rMS-RPBEl predicts that BiCu<sub>2</sub>LaO<sub>2</sub>Se<sub>2</sub> (P4mm, No. 99) (+0.5% biaxial strain in the (100) plane) has a ΔE vs. the undeformed cell of 0.206 meV per atom and a mean in-plane normal stress in the tension-positive convention of 0.743 GPa. WC gives Au<sub>3</sub>Se<sub>4</sub>V (P-43m, No. 215) (+1.5% biaxial strain in the (110) plane, other dimensions held) a ΔE vs. the undeformed cell of 2.659 meV per atom and a mean in-plane normal stress in the tension-positive convention of 1.120 GPa. r2SCAN+D3(BJ) predicts that S<sub>2</sub>Sn (Fd-3m, No. 227) (+5.4% shear strain between [001] and [110]) has a ΔE vs. the undeformed cell of 8.560 meV per atom and a stress in shear of 2.197 GPa. DFT (PBEsol) predicts that AcSBr (P4/nmm) (+2.4% uniaxial strain along [001]) has a ΔE vs. the undeformed cell of 4.051 meV per atom and a uniaxial stress (+ tensile, − compressive) of 1.750 GPa. EAM (force field) predicts that L12 Ni3Fe (Pm-3m) (-3% uniaxial strain along [110]) has a ΔE vs. the undeformed cell of 6.849 meV per atom and a uniaxial stress (+ tensile, − compressive) of -6.977 GPa. GFN1-xTB (tight binding) gives Al<sub>2</sub>AsIn<sub>2</sub>P<sub>3</sub> (R3m, No. 160) (+2% uniaxial strain along [0001]) a ΔE vs. the undeformed cell of 2.501 meV per atom and a uniaxial stress (+ tensile, − compressive) of 1.755 GPa. r2SCAN+D3(BJ) predicts that TiZr2S2Se4 (C2/m) (+0.75% biaxial strain in the (010) plane) has a ΔE vs. the undeformed cell of 0.715 meV per atom and a mean in-plane normal stress in the tension-positive convention of 0.641 GPa. DFT (r2SCAN) gives Na2TaBiO6 (R3) (+1.6% biaxial strain in the (0001) plane) a ΔE vs. the undeformed cell of 4.671 meV per atom and a mean in-plane normal stress in the tension-positive convention of 3.882 GPa. DFT (PBEsol) predicts that MoO<sub>4</sub>Sn (P2<sub>1</sub>3, No. 198) (+1.5% biaxial strain in the (001) plane) has a ΔE vs. the undeformed cell of 0.904 meV per atom and a mean in-plane normal stress in the tension-positive convention of 0.559 GPa. PET-OMat-S (machine-learned potential) gives K2NiF4-type Ca2SiO4 (I4/mmm) (-1% biaxial strain in the (100) plane) a ΔE vs. the undeformed cell of 2.026 meV per atom and a mean in-plane normal stress in the tension-positive convention of -3.004 GPa. PBEsol+D3 predicts that CaMgSe2 (P4/mmm) (-0.5% biaxial strain in the (100) plane) has a ΔE vs. the undeformed cell of 0.451 meV per atom and a mean in-plane normal stress in the tension-positive convention of -0.632 GPa. DFT (PBEsol) predicts that rock-salt OZn (Fm-3m, No. 225) (+0.5% uniaxial strain along [001]) has a ΔE vs. the undeformed cell of 0.087 meV per atom and a uniaxial stress (+ tensile, − compressive) of 0.707 GPa. MACE-MPA-0 (machine-learned potential) predicts that In<sub>2</sub>N<sub>4</sub>ScY (R-3m, No. 166) (+1.6% uniaxial strain along [0001]) has a ΔE vs. the undeformed cell of 1.965 meV per atom and a uniaxial stress (+ tensile, − compressive) of 3.089 GPa. r2SCAN+D3(BJ) gives HfS<sub>2</sub> (R-3m, No. 166) (+0.5% uniaxial strain along [0001]) a ΔE vs. the undeformed cell of 0.010 meV per atom and a uniaxial stress (+ tensile, − compressive) of 0.164 GPa. DFT (PBEsol) predicts that AlGaN<sub>2</sub> (P3m1, No. 156) (-2.4% biaxial strain in the (10-10) plane) has a ΔE vs. the undeformed cell of 16.57 meV per atom and a mean in-plane normal stress in the tension-positive convention of -9.914 GPa. DFT (PBEsol) gives Ge<sub>3</sub>Ni<sub>4</sub>Sn<sub>5</sub> (P-43m, No. 215) (+2.4% uniaxial strain along [001]) a ΔE vs. the undeformed cell of 4.093 meV per atom and a uniaxial stress (+ tensile, − compressive) of 3.053 GPa.